Calculated properties

Fe2Ni3 (P4/mmm, No. 123) was studied in DFT (r2SCAN), where its density equals 8.67 g/cm³, its energy above competing phases equals 1 meV/atom, its cohesive energy equals 4.77 eV/atom and its states at Fermi level equals 0.55 per eV per atom. Se2O5 (P21/c) was studied in r²SCAN+rVV10, where its density equals 3.72 g/cm³, its energy above competing phases equals 80 meV/atom and its cohesive energy equals 3.38 eV/atom. Within DFT (r2SCAN), Tl3NbSe4 (I-43m, No. 217) is found to have a density of 6.73 g/cm³, an energy above competing phases of -57 meV/atom and a cohesive energy of 3.56 eV/atom. Experiment gives NaNbO3 (Pbcm) a density of 4.57 g/cm³ (theoretical (X-ray) density). Within r²SCAN+rVV10, ilmenite NaNbO3 is found to have a density of 4.32 g/cm³, an energy above competing phases of 9 meV/atom and a cohesive energy of 6.06 eV/atom. Fe3Ir13 (Amm2, No. 38) was studied in DFT (r2SCAN), where its density equals 19.90 g/cm³, its energy above competing phases equals 29 meV/atom, its cohesive energy equals 6.73 eV/atom and its states at Fermi level equals 0.80 per eV per atom. Within r²SCAN+U, MgSn(BO3)2 (R-3) is found to have a density of 4.51 g/cm³ and an energy above competing phases of -22 meV/atom. PmS2 (P21/c) was studied in DFT (r2SCAN), where its density equals 5.34 g/cm³ and its energy above competing phases equals -31 meV/atom. LaTh2As3 (C2/m, No. 12) was studied in r²SCAN+rVV10, where its density equals 8.30 g/cm³, its energy above competing phases equals 2 meV/atom, its cohesive energy equals 6.05 eV/atom and its states at Fermi level equals 0.46 per eV per atom. As measured, Ag2In2GeS6 (Cc) has a density of 4.6604 g/cm³ (monoclinic, calculated from X-ray cell, X-ray diffraction). Within r²SCAN+rVV10, Ag2In2GeS6 (Cc) is found to have a density of 4.69 g/cm³, an energy above competing phases of 0 meV/atom and a cohesive energy of 3.61 eV/atom. Within r²SCAN+rVV10, Pr3GaO6 (Cmc21) is found to have a density of 6.42 g/cm³ and an energy above competing phases of -2 meV/atom. Experiment gives TiSi (Pnma) a density of 4.21 g/cm³ (X-ray). FeB-type TiSi (Pnma, No. 62) was studied in DFT (r2SCAN), where its density equals 4.28 g/cm³, its energy above competing phases equals -45 meV/atom, its cohesive energy equals 5.47 eV/atom and its states at Fermi level equals 0.24 per eV per atom. Within r²SCAN+rVV10, RaSr3Ti4O12 (Im-3m) is found to have a density of 5.95 g/cm³, an energy above competing phases of 15 meV/atom and a cohesive energy of 6.54 eV/atom. Na2ZrN2 (P-3m1, No. 164) was studied in vdW-DF3-opt2, where its density equals 3.24 g/cm³, its energy above competing phases equals 136 meV/atom and its states at Fermi level equals 0.23 per eV per atom. Ba24W6TcSbO48 (Fm-3m, No. 225) was studied in DFT (r2SCAN), where its density equals 6.44 g/cm³, its energy above competing phases equals 95 meV/atom and its cohesive energy equals 5.76 eV/atom. Within r²SCAN+rVV10, SrCe2Cu4Ge4 (Immm, No. 71) is found to have a density of 7.01 g/cm³, an energy above competing phases of 24 meV/atom, a cohesive energy of 4.51 eV/atom and a states at Fermi level of 0.50 per eV per atom. Within DFT (r2SCAN), Nb5Mo (C2/m) is found to have a density of 8.84 g/cm³, an energy above competing phases of 11 meV/atom, a cohesive energy of 6.34 eV/atom and a states at Fermi level of 1.16 per eV per atom. Within DFT-PBEsol, BaIrAgH6 (F-43m, No. 216) is found to have a density of 7.03 g/cm³. Within r²SCAN+rVV10, LiSi2N3 (Cmc2_1, No. 36) is found to have a density of 3.02 g/cm³, an energy above competing phases of -110 meV/atom and a cohesive energy of 5.64 eV/atom. Measurements on V2O5 (Pmmn) find a density of 3.36 g/cm³ (293 K) and a cohesive energy of 5.68 eV per atom (atomization enthalpy at 298 K, from measured heats, thermochemical cycle). Within r²SCAN+rVV10, V2O5 (Pnma) is found to have a density of 3.49 g/cm³, an energy above competing phases of 26 meV/atom and a cohesive energy of 5.93 eV/atom. Within DFT (r2SCAN), Mg2CdZn2Se5 (Imm2, No. 44) is found to have a density of 4.52 g/cm³, an energy above competing phases of 13 meV/atom and a cohesive energy of 3.08 eV/atom. Within DFT (r2SCAN), NdSc3Zr4O14 (R-3m) is found to have a density of 5.21 g/cm³ and an energy above competing phases of 202 meV/atom. Fe15NiP64 (C2) was studied in DFT (r2SCAN), where its density equals 4.22 g/cm³, its energy above competing phases equals 39 meV/atom and its cohesive energy equals 3.95 eV/atom. Measurements on Mg3As2 (phase not stated) find a density of 3.15 g/cm³ (298 K). Within DFT (r2SCAN), beta-Mg3As2 is found to have a density of 3.49 g/cm³, an energy above competing phases of 31 meV/atom and a cohesive energy of 2.94 eV/atom. Pd5TlS (P4/mmm, No. 123) was studied in DFT (r2SCAN), where its density equals 11.30 g/cm³, its energy above competing phases equals 22 meV/atom, its cohesive energy equals 3.91 eV/atom and its states at Fermi level equals 0.45 per eV per atom.